First-principles data

PET-MAD (a learned potential, unrelaxed) run on indium replacing silicon at site 4 (surrounded by 2 Ti and 3 Si) in atomic plane 2 of sample 23 of an amorphous Ti0.50Si0.50 contact on silicon finished: segregation energy relative to the bulk = -1.23 eV
r2SCAN (VASP, relaxed) run on sample 10 of the contact of amorphous Ti0.50(Si,Ge)0.50 on Si0.5Ge0.5 with Ge replaced by Ga at plane 3, site 3 (2 Ge and 2 Si neighbours) finished: segregation energy relative to the bulk = -0.374 eV, electron Schottky barrier shift Δφ_Bn = 0.346 eV, change in volume relative to the undoped structure = -3.86 Å³
PET-MAD (a learned potential, unrelaxed) run on Al-doped a-Ti0.62(Si,Ge)0.38/Si0.5Ge0.5 contact (sample 4, dopant on Ge site 4 in plane 2, next to 2 Ti, 1 Ge and 3 Si) finished: segregation energy relative to the bulk = -0.606 eV
r2SCAN (VASP, relaxed) run on substitutional Se on Si site 2 of plane 1, with 4 Si nearest neighbors, in sample 2 of an amorphous Ti0.33Si0.67 contact to Si finished: segregation energy relative to the bulk = -1.36 eV, electron Schottky barrier shift Δφ_Bn = -0.179 eV, change in volume relative to the undoped structure = 6.08 Å³